First-principles data

When trigonal Li2Sr5Ca10Si4S18 (#156) is calculated with r2SCAN+rVV10, the shear modulus is 39 GPa and the Young's modulus E is 97 GPa. We ran r²SCAN on triclinic GeSiO(PO4)2 (#1) and found that its shear modulus is 54 GPa and its Young's modulus E is 125 GPa. When monoclinic PbTeO3 (#14) is calculated with r²SCAN, the shear modulus is 11 GPa and the Young's modulus E is 27 GPa. When rhombohedral GaSiSe (#166) is calculated with r2SCAN+D4, the shear modulus is 24 GPa and the Young's modulus E is 59 GPa. When Mo2AsTe4 (P-3m1) is calculated with r2SCAN+rVV10, the shear modulus is 28 GPa and the Young's modulus E is 68 GPa. When LiGa6Si (Cmce) is calculated with r2SCAN+rVV10, the shear modulus is 38 GPa and the Young's modulus E is 95 GPa. When tetragonal Mg2Ni4SnSb (#123) is calculated with r²SCAN, the shear modulus is 51 GPa and the Young's modulus E is 135 GPa. We ran r²SCAN on rhombohedral AlSi2As (#160) and found that its shear modulus is 55 GPa and its Young's modulus E is 134 GPa. When L21 MgNi2Sb is calculated with GGA-PBEsol, the shear modulus is 46 GPa and the Young's modulus E is 123 GPa. We ran GGA-PBEsol on orthorhombic CaC7 (#65) and found that its shear modulus is 92 GPa and its Young's modulus E is 232 GPa. We ran r2SCAN+rVV10 on hexagonal HfSnS2 (#194) and found that its shear modulus is 25 GPa and its Young's modulus E is 66 GPa. We ran r²SCAN on rhombohedral Sc2MgTiB4N2 (#166) and found that its shear modulus is 138 GPa and its Young's modulus E is 332 GPa. We ran r²SCAN on Pd6Zn7 (Immm) and found that its shear modulus is 56 GPa and its Young's modulus E is 150 GPa. When half-Heusler TaCoSb is calculated with r²SCAN, the shear modulus is 73 GPa and the Young's modulus E is 192 GPa. When hexagonal Re3CN (#186) is calculated with r²SCAN, the shear modulus is 237 GPa and the Young's modulus E is 595 GPa. When trigonal BSO4F (#143) is calculated with r²SCAN, the shear modulus is 20 GPa and the Young's modulus E is 48 GPa.